compound & symmetry & theory & volume-normalized absorption cross section of a small nanosphere in water (400–700 nm) [μm²/μm³] & volume-normalized absorption cross section of a small nanosphere in water (700–1350 nm) [μm²/μm³] \\
\hline
BaAuGe & P2$_1$3 & r²SCAN & 15 & 7.7 \\